First-principles data

r²SCAN+rVV10 predicts that C7H8Se (P21, no. 4) has a CBM effective mass of 1.46 m_e.

TASK predicts that C10H12P2O4 (P-1) has a CBM effective mass of 2.00 m_e.

DFT-LDA predicts that C8H8OS2 (P-1, no. 2) (+1% equibiaxial strain in (001)) has a CBM effective mass of 5.01 m_e.

DFT-LDA predicts that Ga2TeSe (P63mc, no. 186) (remark: doubtful) has a CBM effective mass of 0.08 m_e.

N12 predicts that dimorphite (As4S3) (Pnma) (at 1.5 GPa) has a CBM effective mass of 0.92 m_e.

DFT-LDA gives ZrS2 (P63mc, no. 186) (+1% biaxial strain parallel to (0001), zero out-of-plane strain) (remark: doubtful: differences from other cells or methods may come from unequal k-meshes, smearings or other settings) a CBM effective mass of 0.76 m_e.

r²SCAN+rVV10 predicts that CaAt2 (P-3m1, no. 164) (remark: doubtful) has a CBM effective mass of 0.20 m_e.

SCAN predicts that K2ZrPoO6 (Fm-3m, no. 225) has a CBM effective mass of 0.33 m_e.

r2SCAN meta-GGA gives BaSrZrTiO6 (F-43m, no. 216) (uniaxial [001] strain of +4.5%, laterally clamped) a CBM effective mass of 0.70 m_e.

DFT (PBEsol) predicts that KCuC2N2 (R-3m, no. 166) has a CBM effective mass of 0.91 m_e.

r2SCAN meta-GGA gives FrK2NbO4 (I-42m, no. 121) (+3% [110]/[001] shear strain) a CBM effective mass of 0.52 m_e.

r2SCAN meta-GGA predicts that CdV2O6 (Amm2, no. 38) has a CBM effective mass of 1.61 m_e.

optB88-vdW gives Lu2MoWN6 (R3, no. 146) a CBM effective mass of 0.58 m_e.

DFT-LDA gives C6H3F3 (C2/c, no. 15) a CBM effective mass of 3.85 m_e.

DFT (PBEsol) predicts that Cd3Sn2SSe4 (R3m, no. 160) (remark: doubtful: the gap is so narrow that the bands may be inverted) has a CBM effective mass of 0.50 m_e.

r2SCAN meta-GGA predicts that BaSnZrTiO6 (P4mm, no. 99) (-1.5% equibiaxial strain in (001)) has a CBM effective mass of 0.88 m_e.

r²SCAN+D3(BJ) gives C2H12N12O4 (C2/c, no. 15) (under 1 GPa) a CBM effective mass of 7.28 m_e.

GLLB-SC gives K3NaNb4O12 (Im-3m) (-3.6% biaxial strain in the (111) plane) (remark: doubtful: the result may have an error that comes from the set-up or the analysis) a CBM effective mass of 0.52 m_e.

GLLB-SC predicts that AgNCO (P21/m, no. 11) has a CBM effective mass of 1.52 m_e.

DFT (PBEsol) predicts that Y4S3O4 (Amm2, no. 38) (under 3 GPa) has a CBM effective mass of 0.33 m_e.

PBEsol+D3 gives C3HClTe3 (P21/c, no. 14) a CBM effective mass of 1.22 m_e.

DFT (PBEsol) gives LiLuO2 (I41/amd, no. 141) (+0.75% equibiaxial strain in (110)) a CBM effective mass of 0.42 m_e.

rVV10 gives C9H8ClNO3 (P-1, no. 2) (under 6 GPa) (remark: doubtful: the cell isn't fully relaxed) a CBM effective mass of 2.04 m_e.

PBEsol+D3(BJ) gives KAlSe2 (I4/mcm, no. 140) a CBM effective mass of 0.37 m_e.